First-principles data

At the GGA-PBEsol level, Ag1 Ba4 Pt1 (C2/m) shows a near-Fermi-level density of states (DOS, window half-width ≈ 0.2 eV) of 0.753 states/eV per atom.
According to r²SCAN, In8 W1 (I4/mmm) has a near-Fermi-level density of states (DOS, window half-width ≈ 0.2 eV) of 0.608 states/eV per atom.
According to LDA, Ag1 Nb1 Ru2 (P4/mmm) has a near-Fermi-level density of states (DOS, window half-width ≈ 0.2 eV) of 0.989 states/eV per atom and an average electron speed at the Fermi level of 3.427 10⁵ m/s.
At the GGA-PBEsol level, Co2Pd3Pt4 (C2/m) (on the lattice of Co2Pd3Ni4) shows a near-Fermi-level density of states (DOS, window half-width ≈ 0.2 eV) of 1.021 states/eV per atom, a near-EF spin polarization of -25.58 % and a max. atomic spin moment ms of 1.769 μB.